Calculated properties

Within HSE06 ΔSCF on r2SCAN geometries, an O atom (neighbours Ga at 1.82 Å (which has 4 O), Zn at 1.95 Å (4 O), In at 2.09 Å (3 O); 2.6 Å from the defect) at an O vacancy (charge 0; the missing O was bonded to 1 In and 3 Zn; nearest metals In at 1.4 Å, Zn at 1.7 Å, Zn at 2.1 Å, Zn at 2.4 Å and Ga at 3.7 Å) in amorphous InGaZnO₄ quenched at 270 K/ps (remark: not checked against measurements; a learned potential made the glass) is found to have an oxygen 1s core-level binding energy minus its mean value in the film without defects of 0.32 eV.